At the DFT (r2SCAN) level, As2 K2 Sn1 [Ibam, orthorhombic] shows a K0 of 21 GPa.
At the DFT-PBEsol level, In1 Pd4 Sb1 Sn2 [Pmm2, orthorhombic] (on the lattice of Ni4InSn2Sb) shows a K0 of 245 GPa.
According to MACE-MPA-0+D3(BJ) (machine-learned potential), Au3NbSeTe3 [R3m] has a K0 of 32 GPa.
At the SevenNet-l3i5 (machine-learned potential) level, FePt6Ag [P4/mmm] shows a K0 of 214 GPa.